DFT results

compound	symmetry	system	method	remark	effective defect formation energy in the stoichiometric compound at low temperature [eV]
orthorhombic Al3Ni	Pnma, #62	one excess Al atom, occupying a Ni site after displacing its Ni atom	r2SCAN + dilute-defect thermodynamics	not checked against measurements	2.10